Relaxed structures from a DFT study of an N dangling bond (backed by three Ga) near the interface of SiO2 on the polar faces of Al0.25Ga0.75N

They can include metastable forms and reference structures, such as a clean host or a free molecule. Learned potentials proposed many of the starting structures, and made any amorphous part.

A reaction's end (Al20Ga59H6N75O73Si33), relaxed in r2SCAN:
266
Lattice="11.4786 0 0 -0.4415 11.4701 0 0.8757 -0.6175 24.9292" pbc="T T T"
N 2.29 8.847 0.436
N 8.496 7.184 0.491
N 4.638 11.078 0.577
N 9.401 4.147 0.665
N 6.238 4.898 0.75
N 3.284 5.728 0.729
N 0.145 6.442 0.697
N 5.423 7.934 0.691
N 10.751 9.577 0.848
N 7.782 10.351 0.811
N 1.882 0.426 0.86
N 10.377 1.146 0.937
N 7.24 1.941 0.908
N 1.038 3.399 0.857
N 4.145 2.708 0.955
Ga 10.29 7.721 1.24
Ga 4.104 9.319 1.206
Ga 6.811 0.183 1.325
Ga 3.763 0.86 1.31
Ga 8.016 5.41 1.269
Ga 1.913 7.04 1.268
Ga 7.211 8.544 1.308
Al 1.054 10.076 1.289
Ga 8.951 2.378 1.441
Ga 2.799 3.978 1.438
Ga 11.155 4.697 1.351
Al 5.018 6.176 1.381
Al 0.605 1.665 1.482
Ga 5.955 3.138 1.507
Al 9.473 10.859 1.455
N 8.041 5.456 3.246
N 10.279 7.732 3.215
N 4.107 9.236 3.214
N 1.104 9.995 3.202
N 6.778 0.083 3.309
N 3.731 0.864 3.284
N 0.635 1.651 3.335
N 11.173 4.702 3.288
N 5.008 6.231 3.281
N 1.971 7.024 3.254
N 7.166 8.496 3.253
N 9.447 10.806 3.318
N 9.009 2.42 3.391
N 5.898 3.229 3.44
N 2.807 4.008 3.368
Ga 1.962 0.337 3.886
Ga 7.213 1.883 3.939
Ga 9.4 4.221 3.945
Al 6.318 4.986 3.93
Al 3.265 5.759 3.911
Ga 0.168 6.493 3.881
Ga 8.517 7.233 3.894
Al 5.426 8.001 3.862
Al 2.387 8.771 3.881
Ga 10.786 9.512 3.87
Ga 7.657 10.287 3.924
Ga 4.584 11.03 3.915
Ga 10.335 1.133 3.955
Ga 4.128 2.665 3.953
Ga 1.035 3.446 3.957
N 1.945 0.349 5.83
N 6.333 4.99 5.826
N 3.237 5.768 5.814
N 8.529 7.257 5.849
N 5.42 8.039 5.777
N 2.41 8.748 5.81
N 10.782 9.521 5.817
N 10.33 1.117 5.885
N 7.198 1.848 5.897
N 4.115 2.658 5.895
N 0.998 3.455 5.886
N 9.449 4.23 5.888
N 0.192 6.46 5.854
N 7.632 10.317 5.883
N 4.602 11.017 5.888
Al 1.933 6.994 6.426
Al 6.771 0.1 6.48
Ga 3.707 0.849 6.484
Ga 0.626 1.631 6.484
Ga 8.982 2.406 6.456
Ga 5.907 3.195 6.482
Ga 2.787 3.97 6.461
Al 11.189 4.708 6.465
Ga 8.085 5.476 6.526
Ga 5.016 6.26 6.505
Ga 10.309 7.752 6.464
Ga 7.181 8.516 6.5
Al 4.147 9.266 6.453
Ga 1.064 10.04 6.46
Ga 9.438 10.786 6.459
N 11.192 4.677 8.349
N 1.936 6.97 8.328
N 6.768 0.115 8.381
N 3.68 0.893 8.441
N 0.66 1.586 8.427
N 8.985 2.393 8.38
N 5.873 3.236 8.444
N 2.817 3.929 8.398
N 10.286 7.778 8.412
N 4.186 9.239 8.369
N 1.075 10.102 8.428
N 9.448 10.773 8.396
N 8.044 5.454 8.479
N 5.067 6.255 8.503
N 7.141 8.488 8.467
Al 4.126 2.684 8.943
Ga 2.389 8.768 8.923
Ga 10.317 1.111 8.978
Ga 7.215 1.917 9.024
Ga 1.041 3.4 9.045
Ga 9.424 4.173 9.025
Ga 3.281 5.694 9.037
Ga 0.126 6.472 8.951
Ga 7.665 10.29 9.005
Ga 4.57 11.05 9.029
Al 1.967 0.377 9.056
Al 6.327 4.958 9.135
Ga 8.523 7.249 9.111
Ga 10.788 9.544 9.082
Al 5.429 8.015 9.155
N 4.094 2.734 10.781
N 10.309 1.125 10.884
N 9.441 4.108 10.938
N 0.162 6.495 10.877
N 2.37 8.693 10.86
N 7.701 10.295 10.925
N 2 0.395 11.008
N 7.262 1.92 10.979
N 1.002 3.315 10.991
N 3.211 5.728 11.025
N 4.54 11.028 11.021
N 6.324 4.936 11.099
N 8.546 7.248 11.053
N 10.837 9.582 11.083
Al 1.884 6.96 11.195
N 5.351 8.083 11.15
Ga 6.801 0.118 11.526
Ga 3.814 1.008 11.513
Ga 11.207 4.677 11.527
Ga 9.441 10.836 11.535
Al 0.559 1.545 11.568
Al 9.028 2.373 11.562
Ga 5.828 3.087 11.579
Ga 1.187 10.057 11.581
Ga 2.758 3.897 11.659
Ga 8.169 5.412 11.666
Ga 7.226 8.544 11.689
Al 3.952 9.341 11.662
Ga 4.984 6.218 11.802
Ga 10.339 7.746 11.752
O 5.073 1.965 13.031
O 2.68 9.751 13.115
O 11.72 0.959 13.187
H 2.809 3.787 13.177
O 6.949 -0.066 13.297
O 9.311 2.13 13.256
O 11.394 5.133 13.271
H 10.544 7.857 13.267
O 8.696 5.258 13.385
O 7.534 8.911 13.459
O 4.998 6.027 13.63
O 9.096 11.034 13.743
Si 10.3 1.079 13.963
Si 7.511 10.406 14.041
Si 10.086 5.23 14.194
Si 5.205 2.256 14.642
O 3.275 7.684 14.61
Si 3.008 9.268 14.681
O 6.384 3.396 14.771
O 4.402 10.025 14.917
Si 4.144 6.348 14.959
O 3.73 2.701 15.141
O 10.15 3.991 15.229
O 3.001 5.221 15.24
O 10.101 6.54 15.187
O 10.626 1.448 15.502
O 5.608 1.002 15.568
O 6.934 10.47 15.565
O 1.152 3.23 15.68
Si 2.689 3.737 15.813
O 1.886 9.526 15.819
O 7.755 5.568 15.9
Si 5.385 10.902 15.856
Si 11.067 2.944 16.013
Si 7.121 4.054 16.068
O 5.045 6.577 16.331
Si 8.947 6.649 16.295
O 8.626 8.246 16.526
O 10.912 9.638 16.646
O 8.129 2.984 16.746
O 5.92 4.258 17.144
Si 0.961 9.37 17.159
O 4.91 10.541 17.35
O 2.977 3.769 17.382
Si 9.464 9.373 17.352
O 10.623 3.05 17.582
O 8.605 10.726 17.637
Si 5.584 5.756 17.661
O 9.464 6.164 17.755
O 1.058 7.91 17.908
Si 9.066 2.948 18.079
O 1.432 10.509 18.233
O 6.914 6.266 18.494
Si 3.126 4.597 18.737
O 4.379 5.63 18.721
O 8.888 1.571 18.889
Si 8.422 5.761 18.931
O 9.868 8.887 18.85
Si 4.93 10.995 18.9
Si 8.469 0.022 18.967
O 1.819 5.523 18.963
O 4.469 0.868 19.08
O 8.572 4.147 19.07
O 6.894 -0.071 19.185
Si 1.373 7.046 19.271
Si 1.682 -0.392 19.753
O 3.385 3.418 19.799
O 4.448 9.708 19.783
O 2.08 1.165 19.936
Si 3.569 1.834 20.045
O 2.59 7.804 20.012
Si 9.953 9.814 20.187
O 11.188 10.846 20.182
O 8.898 6.469 20.301
O 11.572 6.851 20.273
O 8.659 10.764 20.277
Si 3.267 9.094 20.717
O 2.151 10.264 20.81
Si 10.187 7.094 21.062
O 10.056 8.689 21.322
O 4.318 1.853 21.467
O 5.754 -0.306 22.077
O 3.633 8.636 22.24
Si 5.244 1.134 22.552
O 10.11 6.427 22.58
H 9.294 1.475 23.175
O 6.166 8.649 23.191
O 6.479 1.899 23.258
O 10.189 1.86 23.3
O 8.743 3.976 23.319
O 5.318 4.12 23.287
O 11.491 4.202 23.267
O 2.745 4.72 23.34
O 1.526 7.322 23.25
O 7.426 6.257 23.405
O 8.258 -0.544 23.454
O 1.566 0.906 23.481
O 4.714 6.582 23.522
O 8.763 8.346 23.545
Si 2.681 8.389 23.549
Ga 6.055 10.404 23.533
O 10.358 10.343 23.566
O 4.137 0.682 23.728
Ga 1.177 5.568 23.68
Si 8.967 6.772 23.689
O 2.005 9.886 23.651
Si 10.179 3.506 23.825
Ga 6.987 3.629 23.776
Si 6.167 7.234 23.843
Ga 11.363 0.517 23.949
Si 4.201 5.069 23.86
Si 2.739 -0.039 24.033
Si 8.877 9.872 23.977
H 1.952 2.772 24.762
H 11.574 9.039 24.756
H 5.091 2.127 24.869

A reaction's end (Al20Ga59H6N75O73Si33), relaxed in HSE06:
266
Lattice="11.4786 0 0 -0.4415 11.4701 0 0.8757 -0.6175 24.9292" pbc="T T T"
N 8.496 7.177 0.495
N 2.303 8.836 0.457
N 4.625 11.061 0.601
N 9.404 4.156 0.696
N 3.296 5.713 0.731
N 0.163 6.443 0.719
N 5.423 7.93 0.7
N 6.24 4.89 0.755
N 1.884 0.412 0.879
N 10.372 1.133 0.941
N 7.225 1.903 0.881
N 1.036 3.391 0.862
N 10.758 9.562 0.855
N 7.785 10.32 0.859
N 4.135 2.691 0.963
Ga 10.295 7.711 1.24
Ga 4.095 9.298 1.226
Ga 3.747 0.845 1.324
Ga 11.155 4.697 1.349
Ga 8.03 5.406 1.257
Ga 1.923 7.031 1.276
Ga 7.221 8.51 1.314
Al 1.056 10.062 1.289
Ga 6.794 0.083 1.361
Ga 9.013 2.392 1.416
Ga 2.789 3.97 1.435
Al 5.02 6.171 1.385
Al 9.489 10.853 1.444
Al 0.594 1.652 1.467
Ga 5.91 3.169 1.51
N 8.036 5.45 3.246
N 10.275 7.721 3.218
N 4.108 9.227 3.227
N 1.105 9.982 3.207
N 6.776 0.088 3.309
N 3.729 0.855 3.295
N 0.629 1.644 3.329
N 11.171 4.691 3.293
N 5.008 6.219 3.284
N 1.974 7.014 3.262
N 7.161 8.484 3.262
N 9.446 10.794 3.317
N 8.975 2.406 3.357
N 5.911 3.206 3.42
N 2.809 3.998 3.368
Ga 1.952 0.327 3.88
Ga 10.326 1.124 3.931
Ga 1.031 3.438 3.95
Ga 9.392 4.211 3.928
Al 6.322 4.977 3.924
Al 3.263 5.75 3.913
Ga 0.166 6.483 3.878
Ga 8.515 7.222 3.897
Al 5.425 7.989 3.868
Al 2.386 8.759 3.887
Ga 10.784 9.501 3.864
Ga 7.662 10.274 3.918
Ga 4.575 11.02 3.923
Ga 7.211 1.873 3.973
Ga 4.123 2.656 3.951
N 1.94 0.341 5.824
N 6.327 4.975 5.819
N 3.234 5.757 5.815
N 8.524 7.248 5.849
N 5.417 8.027 5.779
N 2.405 8.74 5.813
N 10.777 9.513 5.812
N 10.32 1.113 5.865
N 7.192 1.84 5.907
N 4.115 2.651 5.889
N 0.996 3.445 5.879
N 9.442 4.216 5.874
N 0.187 6.453 5.852
N 7.624 10.31 5.875
N 4.599 11.009 5.887
Al 1.929 6.983 6.421
Al 4.144 9.255 6.449
Ga 9.433 10.781 6.446
Al 6.767 0.088 6.483
Ga 3.7 0.842 6.478
Ga 0.618 1.623 6.469
Ga 8.983 2.398 6.455
Ga 5.898 3.189 6.487
Ga 2.781 3.96 6.455
Al 11.184 4.698 6.452
Ga 8.08 5.465 6.516
Ga 5.013 6.249 6.5
Ga 10.304 7.745 6.458
Ga 7.176 8.508 6.495
Ga 1.057 10.033 6.452
N 11.184 4.667 8.335
N 1.931 6.962 8.325
N 6.761 0.108 8.378
N 3.673 0.885 8.432
N 0.65 1.578 8.412
N 8.978 2.385 8.373
N 5.866 3.229 8.441
N 2.811 3.92 8.389
N 10.277 7.771 8.404
N 4.18 9.232 8.362
N 1.067 10.094 8.418
N 9.44 10.767 8.382
N 8.036 5.444 8.467
N 5.062 6.247 8.493
N 7.135 8.482 8.459
Al 4.118 2.677 8.936
Ga 0.118 6.463 8.933
Ga 2.384 8.762 8.91
Al 1.956 0.37 9.039
Ga 10.31 1.102 8.966
Ga 7.209 1.91 9.018
Ga 1.033 3.391 9.031
Ga 9.416 4.166 9.013
Ga 3.279 5.684 9.026
Ga 7.659 10.283 8.996
Ga 4.563 11.041 9.02
Al 6.321 4.952 9.133
Ga 8.514 7.24 9.101
Al 5.424 8.008 9.147
Ga 10.777 9.537 9.07
N 4.087 2.725 10.773
N 2.36 8.689 10.846
N 10.299 1.117 10.868
N 9.433 4.106 10.924
N 0.155 6.488 10.856
N 7.694 10.292 10.913
N 1.99 0.386 10.991
N 7.254 1.915 10.966
N 0.991 3.309 10.976
N 3.204 5.723 11.009
N 8.534 7.243 11.04
N 4.531 11.022 11.009
N 6.314 4.932 11.095
N 5.343 8.079 11.138
N 10.826 9.579 11.068
Al 1.876 6.953 11.162
Ga 6.794 0.113 11.512
Ga 3.799 0.997 11.48
Al 0.547 1.539 11.546
Al 9.022 2.369 11.542
Ga 11.197 4.673 11.515
Ga 9.433 10.832 11.532
Ga 5.821 3.081 11.573
Ga 2.748 3.892 11.643
Ga 1.174 10.049 11.554
Ga 8.161 5.407 11.658
Ga 10.332 7.738 11.731
Ga 7.219 8.543 11.677
Al 3.942 9.333 11.652
Ga 4.972 6.218 11.794
O 5.079 2 13.031
O 2.695 9.72 13.108
O 11.712 0.945 13.16
O 9.316 2.135 13.232
H 2.801 3.783 13.166
H 10.541 7.851 13.25
O 6.934 -0.071 13.281
O 11.379 5.147 13.251
O 8.693 5.255 13.374
O 7.527 8.921 13.443
O 4.973 6.059 13.622
O 9.08 11.044 13.716
Si 10.298 1.083 13.94
Si 7.498 10.413 14.027
Si 10.08 5.237 14.184
Si 5.206 2.276 14.642
O 3.272 7.695 14.664
Si 3.006 9.275 14.69
O 6.378 3.418 14.784
O 4.386 10.049 14.933
Si 4.14 6.354 14.968
O 3.733 2.709 15.149
O 10.167 4.001 15.215
O 3.002 5.22 15.235
O 10.088 6.547 15.173
O 10.632 1.457 15.473
O 6.924 10.48 15.55
O 5.615 1.018 15.554
O 1.159 3.228 15.681
Si 2.69 3.743 15.82
O 1.875 9.55 15.814
O 7.752 5.581 15.899
Si 5.381 10.921 15.856
Si 11.072 2.947 16
Si 7.123 4.069 16.076
O 5.049 6.561 16.335
Si 8.946 6.659 16.291
O 8.638 8.255 16.529
O 8.142 3.006 16.738
O 10.916 9.648 16.655
O 5.934 4.259 17.163
Si 0.966 9.391 17.163
O 2.969 3.79 17.389
Si 9.47 9.383 17.358
O 4.915 10.58 17.356
O 10.627 3.046 17.566
O 8.605 10.73 17.638
Si 5.59 5.755 17.669
O 9.464 6.168 17.744
O 1.079 7.936 17.916
Si 9.075 2.958 18.072
O 1.433 10.535 18.233
O 6.919 6.27 18.497
Si 3.127 4.607 18.748
O 4.385 5.631 18.728
Si 5.383 -0.457 18.911
O 8.884 1.581 18.87
Si 8.43 5.768 18.924
O 9.876 8.907 18.855
Si 8.476 0.033 18.966
O 1.826 5.539 18.979
O 4.495 0.888 19.116
O 8.588 4.157 19.064
O 6.907 -0.072 19.193
Si 1.382 7.064 19.277
Si 1.69 -0.379 19.758
O 3.391 3.425 19.805
O 4.454 9.727 19.791
O 2.109 1.168 19.965
O 2.61 7.807 20.014
Si 3.589 1.849 20.075
Si 9.959 9.837 20.188
O 11.198 10.86 20.183
O 8.908 6.487 20.283
O 11.577 6.891 20.272
O 8.671 10.787 20.273
Si 3.273 9.1 20.716
O 2.149 10.256 20.803
Si 10.184 7.122 21.054
O 10.042 8.714 21.324
O 4.345 1.888 21.498
O 5.794 -0.251 22.107
O 3.641 8.656 22.24
Si 5.247 1.164 22.6
O 10.093 6.463 22.563
O 5.362 4.207 23.236
O 6.148 8.639 23.182
O 11.479 4.291 23.299
O 1.567 7.312 23.262
O 6.435 1.948 23.379
O 10.216 1.923 23.392
O 8.785 4.103 23.399
O 2.765 4.704 23.358
O 7.402 6.259 23.41
O 1.553 0.872 23.523
Ga 6.026 10.377 23.54
O 8.21 -0.563 23.593
O 4.68 6.617 23.561
O 8.734 8.332 23.583
Si 2.711 8.378 23.56
O 10.341 10.348 23.645
O 4.13 0.661 23.742
Ga 7.022 3.72 23.733
Ga 1.203 5.572 23.693
Si 8.958 6.747 23.684
O 2.026 9.863 23.687
Si 10.215 3.465 23.808
Ga 11.286 0.592 23.891
Si 4.213 5.081 23.86
Si 6.154 7.237 23.855
Si 8.87 9.855 24.02
Si 2.727 -0.056 24.051
H 8.064 1.254 24.786
H 1.939 2.754 24.768
H 11.579 9.044 24.765
H 5.105 2.108 24.88

A reaction's end (Al20Ga59H6N75O73Si33), relaxed in HSE06:
266
Lattice="11.4786 0 0 -0.4415 11.4701 0 0.8757 -0.6175 24.9292" pbc="T T T"
N 2.31 8.833 0.443
N 8.517 7.202 0.51
N 4.614 11.057 0.597
N 9.422 4.169 0.692
N 0.178 6.448 0.731
N 5.423 7.936 0.709
N 6.277 4.956 0.813
N 3.307 5.714 0.775
N 10.763 9.584 0.845
N 7.767 10.352 0.825
N 1.899 0.429 0.87
N 10.372 1.145 0.933
N 7.218 1.944 0.921
N 1.05 3.398 0.875
N 4.154 2.712 0.959
Ga 10.317 7.73 1.249
Ga 4.096 9.308 1.246
Ga 6.805 0.185 1.331
Ga 3.764 0.867 1.335
Ga 8.078 5.426 1.308
Ga 1.93 7.036 1.295
Ga 7.225 8.547 1.321
Al 1.064 10.076 1.288
Ga 8.954 2.387 1.399
Ga 11.164 4.696 1.365
Al 5.025 6.194 1.44
Al 9.475 10.873 1.432
Al 0.588 1.661 1.469
Ga 5.96 3.163 1.497
Ga 2.8 3.965 1.476
N 10.287 7.735 3.222
N 4.11 9.235 3.234
N 1.113 9.994 3.202
N 6.774 0.084 3.313
N 3.737 0.869 3.296
N 0.637 1.651 3.33
N 11.183 4.705 3.304
N 8.055 5.465 3.274
N 5.012 6.24 3.318
N 1.981 7.026 3.274
N 7.168 8.496 3.263
N 9.447 10.803 3.306
N 9.006 2.424 3.374
N 5.9 3.243 3.436
N 2.812 4.008 3.395
Ga 1.961 0.341 3.883
Ga 10.329 1.135 3.932
Ga 7.218 1.891 3.924
Ga 9.408 4.214 3.946
Al 6.33 4.99 3.943
Al 3.267 5.761 3.935
Ga 0.173 6.494 3.89
Ga 8.526 7.241 3.908
Al 5.433 8.008 3.886
Al 2.39 8.771 3.897
Ga 10.787 9.519 3.863
Ga 7.66 10.293 3.919
Ga 4.587 11.034 3.926
Ga 4.139 2.671 3.965
Ga 1.034 3.442 3.962
N 1.946 0.35 5.827
N 6.336 4.992 5.835
N 3.239 5.768 5.832
N 5.424 8.042 5.791
N 2.41 8.75 5.821
N 10.784 9.524 5.812
N 10.329 1.118 5.87
N 7.198 1.852 5.888
N 4.119 2.659 5.903
N 1 3.453 5.89
N 9.451 4.229 5.89
N 0.194 6.463 5.861
N 8.532 7.262 5.857
N 7.632 10.319 5.879
N 4.601 11.019 5.892
Ga 8.983 2.404 6.447
Al 1.934 6.994 6.433
Ga 9.439 10.791 6.448
Al 6.773 0.104 6.473
Ga 3.705 0.851 6.484
Ga 0.622 1.63 6.475
Ga 5.91 3.195 6.482
Ga 2.787 3.967 6.463
Al 11.191 4.707 6.463
Ga 8.09 5.478 6.524
Ga 5.02 6.261 6.51
Ga 10.312 7.757 6.463
Ga 7.184 8.522 6.503
Al 4.15 9.268 6.456
Ga 1.062 10.045 6.456
N 11.191 4.676 8.346
N 1.935 6.971 8.335
N 6.766 0.117 8.375
N 3.677 0.892 8.438
N 0.656 1.585 8.419
N 8.983 2.392 8.372
N 5.873 3.237 8.442
N 2.816 3.928 8.397
N 10.284 7.78 8.409
N 4.185 9.24 8.368
N 1.072 10.103 8.421
N 9.446 10.774 8.386
N 8.043 5.454 8.476
N 5.067 6.256 8.502
N 7.141 8.49 8.466
Al 4.125 2.685 8.936
Ga 0.122 6.471 8.941
Ga 2.389 8.772 8.912
Al 1.961 0.377 9.045
Ga 10.314 1.111 8.966
Ga 7.214 1.918 9.015
Ga 1.039 3.398 9.037
Ga 9.421 4.171 9.014
Ga 3.285 5.692 9.03
Ga 7.663 10.293 8.994
Ga 4.569 11.05 9.019
Al 6.327 4.959 9.134
Ga 8.521 7.248 9.105
Ga 10.784 9.545 9.073
Al 5.429 8.016 9.15
N 4.091 2.731 10.774
N 2.364 8.696 10.846
N 10.304 1.123 10.87
N 9.437 4.11 10.926
N 0.16 6.493 10.866
N 7.698 10.298 10.913
N 1.994 0.392 10.997
N 7.258 1.919 10.967
N 0.996 3.315 10.982
N 3.208 5.73 11.014
N 8.541 7.247 11.045
N 4.534 11.027 11.009
N 6.317 4.937 11.097
N 5.348 8.084 11.141
N 10.832 9.584 11.073
Al 1.882 6.961 11.161
Ga 6.797 0.118 11.509
Ga 3.804 1.003 11.484
Al 0.551 1.545 11.549
Al 9.025 2.374 11.542
Ga 11.201 4.678 11.519
Ga 9.437 10.837 11.525
Ga 5.824 3.085 11.568
Ga 2.753 3.897 11.643
Al 3.947 9.338 11.648
Ga 1.179 10.054 11.559
Ga 8.164 5.411 11.658
Ga 10.337 7.744 11.737
Ga 7.224 8.546 11.672
Ga 4.977 6.222 11.795
O 5.073 1.988 13.027
O 2.683 9.718 13.106
O 11.715 0.956 13.165
O 9.313 2.137 13.234
H 2.809 3.786 13.166
O 6.937 -0.071 13.279
O 11.37 5.143 13.259
H 10.546 7.855 13.256
O 8.682 5.251 13.378
O 7.536 8.92 13.439
O 4.975 6.06 13.625
O 9.085 11.045 13.712
Si 10.297 1.085 13.937
Si 7.506 10.412 14.017
Si 10.069 5.232 14.187
Si 5.194 2.259 14.638
O 3.258 7.683 14.662
Si 2.995 9.264 14.682
O 6.362 3.404 14.787
O 4.382 10.031 14.916
Si 4.133 6.346 14.964
O 3.718 2.69 15.143
O 10.153 3.999 15.224
O 2.998 5.208 15.226
O 10.073 6.541 15.179
O 10.622 1.452 15.475
O 6.929 10.472 15.538
O 5.6 0.999 15.553
O 1.145 3.223 15.678
Si 2.679 3.732 15.805
O 1.861 9.537 15.806
Si 5.383 10.901 15.834
O 7.735 5.57 15.905
Si 11.059 2.941 16.001
Si 7.107 4.056 16.077
O 5.034 6.551 16.339
Si 8.928 6.648 16.293
O 8.613 8.242 16.532
O 10.894 9.632 16.649
O 8.128 2.993 16.737
Si 0.945 9.364 17.148
O 5.921 4.247 17.167
O 4.934 10.531 17.333
O 2.961 3.779 17.374
Si 9.447 9.371 17.354
O 10.614 3.034 17.569
O 8.58 10.717 17.636
Si 5.576 5.744 17.671
O 9.446 6.161 17.749
O 1.053 7.904 17.893
Si 9.06 2.947 18.07
O 1.417 10.495 18.228
O 6.901 6.256 18.507
Si 3.11 4.594 18.734
O 4.369 5.617 18.73
O 8.86 1.57 18.867
Si 8.414 5.755 18.928
O 9.851 8.897 18.852
Si 4.927 10.978 18.879
Si 8.452 0.023 18.962
O 4.46 0.85 19.041
O 1.805 5.517 18.971
O 8.572 4.143 19.064
O 6.88 -0.079 19.203
Si 1.36 7.045 19.259
Si 1.675 -0.414 19.748
O 3.374 3.399 19.781
O 4.437 9.701 19.77
O 2.085 1.14 19.928
Si 3.563 1.816 20
O 2.589 7.792 19.989
Si 9.936 9.826 20.185
O 11.186 10.835 20.183
O 8.894 6.463 20.295
O 11.559 6.885 20.261
O 8.652 10.782 20.27
Si 3.263 9.071 20.704
O 2.147 10.239 20.799
Si 10.172 7.113 21.052
O 10.014 8.702 21.32
O 4.353 1.826 21.411
O 5.695 -0.405 22.119
O 3.628 8.594 22.224
Si 5.19 1.045 22.501
O 10.102 6.475 22.571
H 7.33 1.252 23.106
O 6.556 1.843 23.078
O 6.119 8.558 23.15
O 10.261 1.945 23.339
O 11.51 4.304 23.295
O 1.558 7.31 23.271
O 5.356 3.962 23.425
O 8.843 4.116 23.355
O 2.788 4.657 23.389
O 1.549 0.871 23.513
O 7.426 6.189 23.455
O 4.769 6.462 23.517
O 7.696 10.865 23.487
O 8.683 8.324 23.579
Si 2.698 8.383 23.556
Ga 5.968 10.275 23.583
O 10.294 10.367 23.602
O 4.126 0.733 23.72
Ga 1.236 5.564 23.715
Si 8.993 6.758 23.71
O 2.066 9.888 23.661
Si 10.256 3.466 23.813
Ga 7.114 4.029 23.824
Ga 11.276 0.597 23.897
Si 4.234 4.984 23.923
Si 6.162 7.191 23.88
Si 8.828 9.87 23.988
Si 2.732 -0.031 24.052
H 1.96 2.772 24.782
H 11.578 9.055 24.755
H 5.059 2.166 24.878
